With rev-vdW-DF2, we obtain for the surface reaction CH₂CH_ads → C₂H₂_ads + H_ads on CoSi₂(110), Co/Si termination a C-H distance in the transition state (breaking bond) of 1.45 Å, a magnitude of the transition state's imaginary frequency (rigid slab) of 656 cm-1, a net Bader charge on the adsorbate in the transition state of -1.47 e and a zero-point correction to the forward barrier of -0.14 eV.

With transition-state theory on PBEsol with r²SCAN+rVV10's prefactor, we obtain for an isolated Au adatom on Cu(110) under 3% biaxial compressive strain (remark: not checked against measurements) a rate per path of hopping in the second easiest direction (25 °C) of 1.5e-05 s⁻¹, a rate per path of hopping in the second easiest direction (100 °C) of 0.044 s⁻¹, a rate per path of hopping in the second easiest direction (250 °C) of 370 s⁻¹ and a rate per path of hopping in the second easiest direction (400 °C) of 57000 s⁻¹.

Calculations on interstitial H in the subsurface region of the N-terminated ε-TaN (10-11) surface (1.2 H atoms/nm², most stable site up to 2.15 Å deep) with r²SCAN+rVV10 on rescaled rev-vdW-DF2 geometries (remark: the same calculation in rev-vdW-DF2 missed its lab check on pure metals) yield an absorption energy (H taken from gaseous ½ H2, negative if exothermic) of 0.34 eV and an energy relative to H on the surface of 1.36 eV.

With HSE, we obtain for substitutional P on the Si site in β-Si₃N₄ in P6₃/m (charge -3, P relaxed off the site, like an interstitial beside a vacancy) an on-site force constant of P (softest direction) of 11.1 eV/Å², an on-site force constant of P (intermediate direction) of 18.8 eV/Å² and an on-site force constant of P (stiffest direction) of 28.7 eV/Å².

With HSE06 on r²SCAN+rVV10 geometries, we obtain for monolayer AgLaP₂Se₆ with a CuInP₂S₆-type structure (relaxed from a polar start, dipole pointing down) (remark: not checked against measurements; another form is lower than the polar one) a computed band gap of 2.68 eV.

Calculations on a 6-atom Re cluster on bare C54-TiSi2(001) (unreacted with the surface) with r²SCAN+rVV10 (remark: this method missed its lab check; rests on an intact structure that is metastable against reacting with the surface; the thin slab distorts; the surface is metastable, as it has a lower form) yield an energy of the heaped or upright form less the flat-lying form of 0.12 eV.

With r²SCAN, we obtain for W at a Ni site of the [001] Σ5 (210) symmetric tilt grain boundary in C1 (CaF2-type) NiSi₂ (substituting on the most open Ni site, one solute atom per 1.30 nm²) (remark: not checked against measurements) a segregation energy from a substitutional site in bulk NiSi2 (negative if bound) of -1.72 eV.

Calculations on the reaction O-Fe(C5H5)* + NH3 → O-Fe(NH2)* + CpH (co-reactant's ligand exchange; following O-H* + FeCp2 → O-Fe(C5H5)* + CpH; the grafted Fe is bonded to one O and one OH of the surface) on α-cristobalite SiO₂(101) terminated by 4.9 non-geminal single silanol groups per nm² (1.63 nm² cell) with r²SCAN+rVV10 yield a length of the new Fe-N bond in the product of 1.90 Å.

With r²SCAN+rVV10, we obtain for the reaction Si-O + CH3OH → Si-OCH3 + H-O of one molecule with one Si-O bond in a-HfSiO₄ (at one 1.66 Å bond picked as typical, with the attacked Si bonded to 4 O, and the leaving O to 1 Si and 2 Hf at angles of 100° and 101° to the bond) (remark: a learned potential made the glass; other bonds change too) a zero-point correction to the energy of the molecule beside the bond before it reacts (relative to the free gas and the empty glass) of 0.14 eV and a zero-point correction to the reaction energy (from the free gas and the empty glass) of 0.07 eV.

With r²SCAN, we obtain for an O atom (bonded to 1 In and 3 Zn; 3.05 Å from the defect) at interstitial H (charge +1; as a hydroxyl; nearest metals Zn at 2.4 Å, In at 2.6 Å, In at 2.7 Å, In at 2.8 Å and Zn at 2.8 Å) in amorphous In-Zn-O with In:Zn = 5:1 (remark: such values missed their lab check; a learned potential made the glass) a quadrupole coupling C_Q of ¹⁷O of -0.76 MHz and a field-gradient asymmetry η of 0.88.

Calculations on Ga on As's site next to interstitial H in zinc-blende GaAs in F-43m (charge -1) with r²SCAN (remark: such values missed their lab check, which had only other elements; one k-point can split like atoms by about 0.3 eV) yield an initial-state Ga 2p binding-energy shift from the perfect crystal (one atom 0.8 Å from the defect's centre) of -1.87 eV, an initial-state Ga 2p binding-energy shift from the perfect crystal (one atom 2.3 Å from the defect's centre) of -0.39 eV, an initial-state Ga 2p binding-energy shift from the perfect crystal (one atom 2.4 Å from the defect's centre) of -0.93 eV, an initial-state Ga 2p binding-energy shift from the perfect crystal (mean over 2 atoms 2.8 Å from the defect's centre) of -0.91 eV and an initial-state Ga 2p binding-energy shift from the perfect crystal (mean over 2 atoms 4.2 Å from the defect's centre) of -0.15 eV.

Calculations on an ordered monolayer of the carboxylic acid C11H5F17O2 (R-COOH → RCOO* + ½ H2, R = 1H,1H,2H,2H-perfluorodecyl) on unmodified nickel (111) (2.75 molecules per nm², 1 per cell) with optB88-vdW on rev-vdW-DF2 geometries (remark: not checked against measurements) yield a reaction energy per molecule (from the uncoated surface and the gas, negative if favourable) of -1.91 eV.

Calculations on the reaction Zr(N(CH3)2)3(Cp)* → Zr(N(CH3)2)3* + (Cp)* on Si-terminated ZrSi2(021) (axes c < a < b) with harmonic transition-state theory on optB88-vdW//rev-vdW-DF2 (remark: the same calculation in rev-vdW-DF2 missed its lab check on barriers; the path may rise further; only an estimate, as no saddle converged) yield a log10 of the forward rate constant in s⁻¹ (200 °C) of 4.2, a log10 of the forward rate constant in s⁻¹ (300 °C) of 5.9, a log10 of the forward rate constant in s⁻¹ (400 °C) of 7.2, a log10 of the backward rate constant in s⁻¹ (300 °C, per site at unit coverages) of 1.7 and a log10 of the reaction probability per collision from the gas (300 °C) of -2.4.

With harmonic transition-state theory on optB88-vdW//rev-vdW-DF2, we obtain for the reaction Rh(acac)(cod)* → Rh(cyclo[CH2CH2CHCHCH2CHCHCH])(acac)* + H* on Rh(111) precovered with 5.1 O per nm² (1.57 nm² cell, acac: acetylacetonate, cod: 1,5-cyclooctadiene) (remark: the same calculation in rev-vdW-DF2 missed its lab check on clean surfaces' barriers; may be too fast, as any rise to the separated fragments isn't counted) a log10 of the forward rate constant in s⁻¹ (200 °C) of 2.4, a log10 of the forward rate constant in s⁻¹ (300 °C) of 4.2 and a log10 of the forward rate constant in s⁻¹ (400 °C) of 5.4.

With r²SCAN, we obtain for an O atom (bonded to 1 In and 2 Ga; 2.94 Å from the defect) at an O vacancy holding one H (charge -1; as H on metal; the missing O was bonded to 1 In and 2 Ga; nearest metals Ga at 1.5 Å, In at 1.6 Å, Ga at 2.3 Å, Ga at 3.3 Å and In at 3.4 Å) in amorphous In-Ga-O with In:Ga = 1:2 (remark: such values missed their lab check; a learned potential made the glass; metals trap two of the electrons, and in HSE06 such forms are almost never as stable as charge +1) a quadrupole coupling C_Q of ¹⁷O of 5.65 MHz and a field-gradient asymmetry η of 0.68.

With rev-vdW-DF2, we obtain for adsorbed Al(CH₂CHCH₂)(N(CH₃)₂) on NiAl(100) with Al termination (remark: this method missed its lab check) a formation energy (against Al(s), CH4(g), NH3(g) and H2(g)) of 2.06 eV.

Calculations on a defect pair of a vacant O site and H at an interstitial site in monoclinic HfO₂ (on the O site with 3 Hf neighbours at a mean 2.08 Å, net spin 0 μB at charge +1 and 1 μB at charge 0) with r²SCAN + one-dimensional multiphonon theory with HSE06 coupling (remark: one charge is never the lowest (negative U); from an extrapolated curve; other routes probably dominate; such values missed their lab check badly, and real capture can be far faster) yield a direct multiphonon capture cross-section at 300 K (electron capture at charge +1) of 5.8e-16 cm².

Calculations on a defect pair of substitutional Sc on the Hf site and H at an interstitial site in ZrHfO₄ in Pc (an ordered alloy, in its lowest form at each charge) with HSE (remark: the supercell may bias an open shell's anisotropy; not checked against measurements) yield a slope of the formation energy with tensile biaxial strain in the (001) plane (charge +1, Fermi level at the valence band top) of -6 meV/% and a slope of the formation energy with tensile strain under uniaxial stress along [100] (charge +1, Fermi level at the valence band top) of -8 meV/%.

Calculations on interstitial Ga in Ni3Si in Pm-3m with r²SCAN (remark: not checked against measurements; it pushes an atom of Si off its site) yield a solution energy (against bulk Ga) of 3.54 eV.

With HSE06 at r²SCAN's lattice, we obtain for Si on B's site next to interstitial H in BN in F-43m (charge 0, C3v symmetry, local vibrational mode: the 2nd highest of 2, 2-fold degenerate) a harmonic wavenumber of 1858 cm-1.

Calculations on the intermediate minimum along the Ti-O bond cleavage of Ti(OH)₃-OTi(OH)₃ (a model cluster of TiO₂) by HF with H₃O⁺ in aqueous solution (3 further explicit waters, etchant at 1 mol/L, its parts already together, a path on which the metal first binds the new group; at this point: with the bond whole and a new group other than water on the metal) with ωB97M-V/SMD//B3LYP-D4 yield a Ti-O Wiberg bond order (bond to the leaving group) of 1.33, an intrinsic atomic orbital charge on the central Ti of 1.50 e, an intrinsic atomic orbital charge on the leaving O of -0.68 e and a Ti-F Wiberg bond order (new bond) of 0.73.

Calculations on a shorted capacitor of polar (Pca21) ZrO2 (001) between W(110) electrodes (8 cation planes thick, bcc W strained to fit the film, abrupt single-domain model, polarization counted from cubic fluorite, with 1/2 O added and 1/2 H added for each outermost cation at its top interface, polarized toward the top interface) with PBEsol with a finer k-mesh on r²SCAN+rVV10 geometries (remark: not checked against measurements; includes any change in the interface's reconstruction) yield an energy change from the stoichiometric interface (relative to O2 and H2 at 0 K, uncorrected) of -4.26 eV per OH added.

With r²SCAN+rVV10, we obtain for Ge(100)-(2×1) with singly Cl-capped dimer atoms and 1.6 O/nm² adsorbed (1.28 nm² cell) (remark: a rebuilt layer, which a real surface needn't reach) a mean Bader charge (added O bonded to 2 Ge) of -1.24 e and a mean O-Ge bond length (added O bonded to 2 Ge) of 1.775 Å.

Calculations on the MoO₂Cl₂/SiH₃N(CH₃)₂ thermal ALD process for MoSi₂ on Si-terminated hexagonal MoSi₂(10-11) (doses: 10 Pa for 2 s then 100 Pa for 10 s, with 5 s purges) with a mean-field microkinetic model on optB88-vdW//rev-vdW-DF2 (worse than guessing on published processes) (remark: this model missed its lab check; some by-products' volatility is assumed; saturation is unsure, as dense layers rebuild the surface; no growth of MoSi2, with solid SiO2 favoured; that may be false, as this functional puts deposition too far uphill) yield a net Mo growth per cycle (100 °C) of 0.00 atoms/nm², a net Si growth per cycle (100 °C) of 0.00 atoms/nm², a net Mo growth per cycle (200 °C) of 0.00 atoms/nm², a net Si growth per cycle (200 °C) of 0.00 atoms/nm², a net Mo growth per cycle (300 °C) of 0.00 atoms/nm² and a net Si growth per cycle (300 °C) of 0.00 atoms/nm².

Calculations on the reaction SiH4* → SiH3* + H* on Si-terminated TaSi2(10-12) precovered with 7.9 Br per nm² (1.53 nm² cell) with harmonic transition-state theory on RPBE//rev-vdW-DF2 (remark: the surface itself rearranges; it may split as it lands; the layer has a lower arrangement that the search missed; the layer rearranges into a higher form than its reference, and a lower one may exist; may include a further rebuilding of the surface; getting through the layer probably has a higher barrier; the reactant is unbound in this method, so this means little) yield a log10 of the forward rate constant in s⁻¹ (200 °C) of -7.8, a log10 of the forward rate constant in s⁻¹ (300 °C) of -4.8 and a log10 of the forward rate constant in s⁻¹ (400 °C) of -2.6.

Calculations on a defect pair of Be at a substitutional site and a lattice vacancy in diamond (C) (charge +1, spin 1/2, about Cs symmetry, nucleus: C with 4 C at 1.54 to 1.56 Å, 2.43 Å from the atom with the most spin, mean of 2 alike) with r²SCAN on HSE06 geometries (remark: may not be the lowest state of this charge) yield a net spin on the atom (in its Voronoi cell) of 0.021 electrons.

With RPBE//rev-vdW-DF2, we obtain for the reaction Hf(CH3O)(MeCp)2(NH2)* → Hf(CH3O)(MeCp)2* + NH2* on Hf/N-terminated HfN(100) an activation barrier from the adsorbed reactant of 0.83 eV.

With HSE06+D3(BJ), we obtain for F replacing a dangling-bond O with a single Al back bond near the interface between amorphous Al₂O₃ and monolayer WSe₂ (1.0 Å into the amorphous Al2O3 from interface 2) (remark: one site in one model) a net spin moment (charge state 0) of 0.00 μB, a length of the F atom's shortest bond, to Al (charge state 0) of 1.696 Å and an intrinsic atomic orbital (IAO) charge of the F atom (charge state 0) of -0.59 e.

With r²SCAN+rVV10, we obtain for the perovskite modification of GdScO₃ ((111) film at -2% biaxial strain, space group P21/c) (remark: not checked against measurements; 4f levels left out) a computed band gap of 4.91 eV.

Calculations on substitutional Os on the Zr site in monoclinic ZrO₂ in P2₁/c (charge +1, spin 3/2, about C1 symmetry, nucleus: Zr with 7 O at 2.04 to 2.35 Å, 3.38 Å from the atom with the most spin) with HSE (remark: hardly checked against measurements for such a metal; the isotropic part is numerically unsure by about 3 MHz; the isotropic part lacks core polarization) yield an isotropic ⁹¹Zr hyperfine coupling a of -5.65 MHz.

With G0W0@ωB97X-D3(BJ)//ωB97X-D3(BJ), we obtain for gaseous GaHCl (name: chlorohydridogallium) (remark: not checked against measurements) a binding energy of occupied level 7 (counted from the highest, with levels of like energy grouped) of 15.6 eV, a binding energy of occupied level 8 (counted from the highest, with levels of like energy grouped) of 24.7 eV, a binding energy of occupied level 9 (counted from the highest, with levels of like energy grouped) of 27.2 eV and a binding energy of occupied level 10 (counted from the highest, with levels of like energy grouped) of 27.3 eV.

With HSE06+D3(BJ)//r²SCAN+rVV10, we obtain for Co_2 on bare Si(100)-p(2×2) with tilted (buckled) dimers (lowest form found, unreacted with the surface) (remark: the same calculation in r2SCAN+rVV10 missed its lab check; an atom lies within the surface; the lowest form lies wholly beneath the top layer; rests on an intact structure that is metastable against reacting with the surface) a binding energy per atom against free atoms (positive if bound) of 2.78 eV.